DFT results

| Crystal | Symmetry | System | Functional | Remark | Result |
|---|---|---|---|---|---|
| orthorhombic Au4CoGa | Cmmm, #65 | - | HSE12 | - | near-Fermi-level density of states (DOS, window half-width ≈ 0.2 eV) 0.243 states/eV per atom; spin polarisation of the electronic states near the Fermi level 2.37 %; maximum atom-resolved spin moment 2.036 μ_B |
| Ca2ScAg4Ge3 | P-4m2 | on the lattice of Ca2ScPd4Ge3 | AM05 | - | near-Fermi-level density of states (DOS, window half-width ≈ 0.2 eV) 0.408 states/eV per atom |
| Cr4Mo | R-3m | - | DFT-PBEsol | - | near-Fermi-level density of states (DOS, window half-width ≈ 0.2 eV) 0.717 states/eV per atom |
| AlB2-type PuB2 | - | +2% uniaxial strain along [0001] | DFT-HSE06 | not the ground state | near-Fermi-level density of states (DOS, window half-width ≈ 0.2 eV) 0.471 states/eV per atom; spin polarisation of the electronic states near the Fermi level 19.66 %; maximum atom-resolved spin moment 4.372 μ_B |
| hexagonal FePdS2 | P-6m2, #187 | - | DFT-HSE06 | - | near-Fermi-level density of states (DOS, window half-width ≈ 0.2 eV) 0.316 states/eV per atom; spin polarisation of the electronic states near the Fermi level 61.04 %; G_VRH 31.47 GPa; Young's modulus (Voigt–Reuss–Hill average) 82.29 GPa; C11 83.15 GPa; C12 31.19 GPa |
| tetragonal U4Ir4TlIn | P4/m, #83 | +2.25% biaxial strain in the (001) plane, other dimensions held | DFT-PBEsol | - | near-Fermi-level density of states (DOS, window half-width ≈ 0.2 eV) 2.274 states/eV per atom; spin polarisation of the electronic states near the Fermi level 49.00 %; maximum atom-resolved spin moment 1.014 μ_B; strain-induced change in total energy 21.38 meV/atom; direction-averaged in-plane stress σip (positive for tension) 6.836 GPa |
| Y2TaCo2 | Immm | +3% biaxial strain in the (001) plane, other dimensions held | DFT-PBEsol | - | near-Fermi-level density of states (DOS, window half-width ≈ 0.2 eV) 0.946 states/eV per atom; strain-induced change in total energy 28.40 meV/atom; direction-averaged in-plane stress σip (positive for tension) 7.637 GPa |
| ScIr2Al | Fm-3m | - | mBEEF | - | near-Fermi-level density of states (DOS, window half-width ≈ 0.2 eV) 0.066 states/eV per atom |
| hexagonal VSe | P63/mmc, #194 | +2% biaxial strain in the (0001) plane | TASK | not the ground state | near-Fermi-level density of states (DOS, window half-width ≈ 0.2 eV) 0.249 states/eV per atom; mean Fermi speed 1.621 10⁵ m/s; spin polarisation of the electronic states near the Fermi level 100 %; maximum atom-resolved spin moment 2.797 μ_B |
| ZrNbSi2Bi2 | P4mm | - | vdW-DF-cx | doubtful | near-Fermi-level density of states (DOS, window half-width ≈ 0.2 eV) 0.308 states/eV per atom |
| trigonal AgSnSb | P3m1, #156 | +1% biaxial strain in the (0001) plane, other dimensions held | vdW-DF-C09 | doubtful: it relaxed to a cell whose proportions differ from the given one's by over 8% | near-Fermi-level density of states (DOS, window half-width ≈ 0.2 eV) 0.512 states/eV per atom; mean Fermi speed 8.842 10⁵ m/s; strain-induced change in total energy 2.271 meV/atom; direction-averaged in-plane stress σip (positive for tension) 1.315 GPa |
| tetragonal SrNi2Si2 | I4/mmm, #139 | - | r2SCAN+rVV10 | - | near-Fermi-level density of states (DOS, window half-width ≈ 0.2 eV) 0.552 states/eV per atom |
| Pd2Ag | I4/mmm | - | rMS-RPBEl | - | near-Fermi-level density of states (DOS, window half-width ≈ 0.2 eV) 1.081 states/eV per atom; mean Fermi speed 3.281 10⁵ m/s |
| orthorhombic Nb3C4 | Immm, #71 | - | DFT-HSE06 | - | near-Fermi-level density of states (DOS, window half-width ≈ 0.2 eV) 0.362 states/eV per atom; G_VRH 132.5 GPa; Young's modulus (Voigt–Reuss–Hill average) 343.8 GPa; Poisson's ratio νH in the Hill approximation 0.297; longitudinal sound speed in the polycrystalline material 7.789 km s⁻¹; polycrystalline transverse sound velocity 4.182 km s⁻¹ |
| Ag7In | Fmmm | - | TPSS | - | near-Fermi-level density of states (DOS, window half-width ≈ 0.2 eV) 0.285 states/eV per atom |
| Fe2ScO | I41/amd | on the lattice of Fe2InO | BEEF-vdW | - | near-Fermi-level density of states (DOS, window half-width ≈ 0.2 eV) 1.050 states/eV per atom; maximum atom-resolved spin moment 2.154 μ_B |
| CaMg6La | P-6m2 | - | HISS | - | near-Fermi-level density of states (DOS, window half-width ≈ 0.2 eV) 0.691 states/eV per atom |
| hexagonal MoReTe4 | P-6m2, #187 | - | DFT (LDA) | - | near-Fermi-level density of states (DOS, window half-width ≈ 0.2 eV) 0.674 states/eV per atom |
| tetragonal TiAg2Al5 | I4/mmm, #139 | - | DFT-HSE06 | - | near-Fermi-level density of states (DOS, window half-width ≈ 0.2 eV) 0.193 states/eV per atom; G_VRH 52.78 GPa; Young's modulus (Voigt–Reuss–Hill average) 134.4 GPa; C11 179.1 GPa; C12 70.55 GPa; C13 78.47 GPa |
| UFe2P2 | P4/nmm | - | LDA (VWN) | - | near-Fermi-level density of states (DOS, window half-width ≈ 0.2 eV) 1.219 states/eV per atom; maximum atom-resolved spin moment 0.000 μ_B |
| tetragonal YbCuIn5 | P4/mmm, #123 | - | DFT-HSE06 | doubtful | near-Fermi-level density of states (DOS, window half-width ≈ 0.2 eV) 0.337 states/eV per atom |
| monoclinic MgAu2Zn6 | C2/m, #12 | - | optB88-vdW | - | near-Fermi-level density of states (DOS, window half-width ≈ 0.2 eV) 0.277 states/eV per atom |
| orthorhombic La2Cd2Ge | Cmcm, #63 | -1.5% uniaxial strain along [100] | DFT-r2SCAN | - | near-Fermi-level density of states (DOS, window half-width ≈ 0.2 eV) 0.824 states/eV per atom |
| tetragonal BaSrMg2Si2 | P4mm, #99 | -1.2% uniaxial strain along [100] | DFT-r2SCAN | - | near-Fermi-level density of states (DOS, window half-width ≈ 0.2 eV) 0.067 states/eV per atom; strain-induced change in total energy 0.995 meV/atom; σ (uniaxial, tension positive) -0.969 GPa |
| tetragonal TiRh2Al | P4/mmm, #123 | - | LAK | - | near-Fermi-level density of states (DOS, window half-width ≈ 0.2 eV) 0.640 states/eV per atom; mean Fermi speed 3.404 10⁵ m/s |
| hexagonal UPtSn | P-62m, #189 | +1% uniaxial strain along [1-100] | DFT-r2SCAN | - | near-Fermi-level density of states (DOS, window half-width ≈ 0.2 eV) 0.740 states/eV per atom; spin polarisation of the electronic states near the Fermi level 68.88 %; maximum atom-resolved spin moment 2.589 μ_B; σ (uniaxial, tension positive) 1.159 GPa |
| cubic LiPd2Sb | Fm-3m, #225 | on the lattice of YPd2Sb | PBEsol+SOC | - | near-Fermi-level density of states (DOS, window half-width ≈ 0.2 eV) 0.539 states/eV per atom; mean Fermi speed 5.966 10⁵ m/s |
| 2H-TaS2 | - | - | r2SCAN+D3(BJ) | - | near-Fermi-level density of states (DOS, window half-width ≈ 0.2 eV) 0.757 states/eV per atom; relative total energy (P-6m2 phase taken as zero) 2.79 meV/atom |
| monoclinic HfTa2Te6 | C2/m, #12 | at 3 GPa | DFT (LDA) | - | near-Fermi-level density of states (DOS, window half-width ≈ 0.2 eV) 0.549 states/eV per atom |
| Hf2CSe | P63/mmc | +2.4% biaxial strain in the (0001) plane | DFT-PBEsol | - | near-Fermi-level density of states (DOS, window half-width ≈ 0.2 eV) 0.177 states/eV per atom; strain-induced change in total energy 17.07 meV/atom; direction-averaged in-plane stress σip (positive for tension) 7.409 GPa |
| monoclinic Zr2Pd7 | C2/m, #12 | on the lattice of Zr2Ni7 | DFT-PBEsol | - | near-Fermi-level density of states (DOS, window half-width ≈ 0.2 eV) 0.551 states/eV per atom |
| cubic Rb2NaZnF6 | Fm-3m, #225 | - | MS0 | - | near-Fermi-level density of states (DOS, window half-width ≈ 0.2 eV) 0.859 states/eV per atom |